Computed values

Sc2OsGa [Fm-3m], (110) surface
functional: r2SCAN meta-GGA
remark: on (110), next to Os and Sc
dissociative chemisorption energy of CH4 with fragments on neighbouring sites at the r²SCAN level: -1.50 eV